{"formula": "unsupported 3-cation-layer Hf0.5Zr0.5O2 (-111) slab cleaved from the monoclinic P21/c phase", "case": "Hf and Zr in alternate planes, with 4 H2O taken up on each face per 44 Å² cell", "xc": "PBEsol on r²SCAN+rVV10 geometries", "remark": "the same calculation in r2SCAN+rVV10 missed its lab check", "γ_surf (mean of both faces, relative to the crystal and free H2O at 0 K) [J/m^2]": -0.51, "adsorption energy per H2O relative to the bare film (negative if favorable) [eV]": -1.126}
{"formula": "free-standing (111) slab of polar orthorhombic (Pca21) ZrO2 with 5 cation layers", "case": "polar axis c, at -3% biaxial strain, with 1 × (OH⁻ added on the positive face and H⁺ added on the negative face) per 43 Å² cell", "xc": "PBEsol on r²SCAN+rVV10 geometries", "remark": "not checked against measurements", "γ_surf (mean of both faces, relative to the equally strained crystal and free H2O at 0 K) [J/m^2]": 0.75, "energy relative to the bulk monoclinic (P21/c) phase without strain and free H2O at 0 K [meV per cation]": 315.9, "bulk energy difference ΔE (equally strained parent crystal minus unstrained monoclinic P21/c) [meV per cation]": 114.4}
{"formula": "antipolar Pbca HfO2 (211) slab in vacuum (5 cation layers)", "case": "indexed on a 10.0 × 5.2 × 5.0 Å cell, with 8 H2O taken up on each face per 89 Å² cell", "xc": "r²SCAN on r²SCAN+rVV10 geometries", "remark": "the same calculation in r2SCAN+rVV10 missed its lab check", "γ_surf (mean of both faces, relative to the crystal and free H2O at 0 K) [J/m^2]": -0.29, "adsorption energy per H2O relative to the bare film (negative if favorable) [eV]": -1.165}